Computed values

crystal  system  theory  remark  result
α-cristobalite SiO2(101) surface with 4.9 single silanol groups per nm²  N atom (in C6H18HfN3; bonded to 2 H and Hf; accepting an H bond from O) of the adsorbed product of the step O-Hf(NEtMe)3* + NH3 → O-Hf(NH2)(NEtMe)2* + HNEtMe (earlier: Hf(NEtMe)4 binds at O-H and loses NEtMe as HNEtMe), surface coverage 0.61 nm⁻²  r²SCAN ΔSCF on r²SCAN+rVV10 geometries  not checked against measurements; the product may have lower forms  N 1s binding energy shift relative to N bonded to 3 H in gas-phase NH3 -2.08 eV; initial-state contribution to the N 1s core-level shift relative to N bonded to 3 H in gas-phase NH3 0.16 eV; screening term in ΔE_B(N 1s) relative to N bound to 3 H in NH3(g) -2.24 eV
β-Si3N4 (0001) facet functionalized with NH2 at 6.0/nm² and NH at 6.0/nm²  N atom (in Cl2H3HfN2; bonded to H, N and Hf) of the adsorbed product of the step N-HfCl3* + N2H4 → N-HfCl2(NHNH2)* + HCl (earlier: HfCl4 binds at N-H and loses Cl as HCl), surface coverage 0.67 nm⁻²  PBEsol ΔSCF on r²SCAN+rVV10 geometries  not checked against measurements; the product may have lower forms  chemical shift ΔE_b of the nitrogen 1s binding energy relative to nitrogen bonded to 2 hydrogen atoms and to nitrogen in N2H4 vapour -3.67 eV